Calculated properties

When monoclinic SrCaMgTeO<sub>6</sub> (space group Pc) is calculated with r2SCAN+U, scaled to measurement, the r²SCAN+U emission energy E<sub>em</sub> of Mn²⁺ is 1.97 eV. When tetragonal ordered Mg<sub>0.2</sub>Cd<sub>0.8</sub>S (space group I-4) (ion: Mn2+, site: Cd) is calculated with r2SCAN+U, scaled to measurement, the r²SCAN+U emission energy E<sub>em</sub> of Mn²⁺ is 2.287 eV. We ran r2SCAN+U, scaled to measurement on Ca6SiO8 (space group Fm-3m) and found that its r²SCAN+U emission energy E<sub>em</sub> of Mn²⁺ is 1.86 eV. We ran r2SCAN+U, scaled to measurement on corundum-type Mg<sub>4</sub>Ta<sub>2</sub>O<sub>9</sub> and found that its r²SCAN+U emission energy E<sub>em</sub> of Mn²⁺ is 1.87 eV. When cubic KMgBO<sub>3</sub> (space group P2<sub>1</sub>3) is calculated with r2SCAN+U, scaled to measurement, the r²SCAN+U emission energy E<sub>em</sub> of Mn²⁺ is 1.94 eV. When CaZnSi<sub>2</sub>O<sub>6</sub> clinopyroxene (ion: Mn2+) is calculated with r2SCAN+U, scaled to measurement, the r²SCAN+U emission energy E<sub>em</sub> of Mn²⁺ is 1.766 eV. When CaInI3 (space group Cmcm) is calculated with r2SCAN+U, scaled to measurement, the r²SCAN+U emission energy E<sub>em</sub> of Mn²⁺ is 2.00 eV. When sphalerite zinc selenide is calculated with r2SCAN+U, scaled to measurement, the r²SCAN+U emission energy E<sub>em</sub> of Mn²⁺ is 2.25 eV.